Task: estimate the LAK on r2SCAN geometries result for an In atom (bonded to 6 O at 2.14 to 2.26 Å) in non-crystalline In–Ga–Zn oxide with [In]:[Ga]:[Zn] = 3:1:1 (pristine structure from quench run 6) (remark: such values missed their lab check, which had only other elements; a learned potential made the glass; the sign means little, as η is near 1).
Answer: quadrupole coupling C_Q of ¹¹⁵In -182 MHz

Task: estimate the LAK on r2SCAN geometries result for an In atom (bonded to 5 O; 3.50 Å from the defect) at interstitial H (charge +1; as a hydroxyl; nearest metals Zn at 2.3 Å, In at 2.4 Å, In at 2.6 Å, In at 2.7 Å and In at 3.5 Å) in non-crystalline In–Ga–Zn oxide with [In]:[Ga]:[Zn] = 3:2:1 (remark: such values missed their lab check, which had only other elements; a learned potential made the glass).
Answer: quadrupole coupling C_Q of ¹¹⁵In -202 MHz

Task: estimate the LAK on r2SCAN geometries result for an In atom (bonded to 6 O; 3.38 Å from the defect) at interstitial H (charge -1; as a hydroxyl; nearest metals In at 2.3 Å, In at 2.6 Å, In at 2.7 Å, In at 2.9 Å and In at 3.0 Å) in amorphous In2O3 (remark: such values missed their lab check, which had only other elements; a learned potential made the glass; metals trap two of the electrons, and in HSE06 such forms are almost never as stable as charge +1; includes a lasting rearrangement of the glass).
Answer: quadrupole coupling C_Q of ¹¹⁵In 146 MHz

Q: What does r2SCAN with semicore states give for an In atom (bonded to 6 O at 2.12 to 2.37 Å) in amorphous In-Zn oxide (In:Zn = 1:2) (defect-free, quenched sample 3) (remark: such values missed their lab check, which had only other elements; a learned potential made the glass)?
A: The quadrupole coupling C_Q of ¹¹⁵In is 200 MHz.

Task: estimate the LAK on r2SCAN geometries result for an In atom (bonded to 5 O; to 6 O without the defect; 2.20 Å from the defect) at an O vacancy (charge +2; the missing O was bonded to 3 In and 1 Zn; nearest metals In at 2.2 Å, In at 2.3 Å, Zn at 2.7 Å, In at 2.7 Å and In at 3.4 Å) in amorphous indium-zinc oxide (5:1 In:Zn) (remark: such values missed their lab check, which had only other elements; a learned potential made the glass).
Answer: quadrupole coupling C_Q of ¹¹⁵In -193 MHz

Q: What does LAK on r2SCAN geometries give for an In atom (bonded to 5 O at 2.09 to 2.22 Å) (the higher in coupling of 2 such) in amorphous In-Ga oxide (In:Ga = 3:1) (defect-free, quenched sample 6) (remark: such values missed their lab check, which had only other elements; a learned potential made the glass)?
A: The quadrupole coupling C_Q of ¹¹⁵In is 196 MHz.

Task: estimate the LAK on r2SCAN geometries result for an In atom (bonded to 6 O; 2.69 Å from the defect) at interstitial H (charge -1; as a hydroxyl; nearest metals In at 2.4 Å, In at 2.7 Å, In at 2.7 Å, In at 2.8 Å and Zn at 2.8 Å) in amorphous indium-zinc oxide (2:1 In:Zn) (remark: such values missed their lab check, which had only other elements; a learned potential made the glass; the structure isn't a minimum in HSE06; it may ionize in a larger cell; metals trap two of the electrons, and in HSE06 such forms are almost never as stable as charge +1).
Answer: quadrupole coupling C_Q of ¹¹⁵In -196 MHz

Q: What does LAK on r2SCAN geometries give for an In atom (neighbours O at 2.18, 2.18, 2.19 and 2.22 Å; H at 1.89 and 2.10 Å; nearest metal Zn at 3.00 Å; 1.89 Å from the defect) at an O vacancy holding two H (charge 0; as two H on metals; the missing O was bonded to 3 In and 1 Zn; nearest metals In at 2.0 Å, Zn at 2.1 Å, In at 2.2 Å, In at 2.3 Å and Zn at 3.6 Å) in non-crystalline In–Ga–Zn oxide with [In]:[Ga]:[Zn] = 2:1:2 (remark: such values missed their lab check, which had only other elements; a learned potential made the glass)?
A: The quadrupole coupling C_Q of ¹¹⁵In is -171 MHz and the field-gradient asymmetry η is 0.82.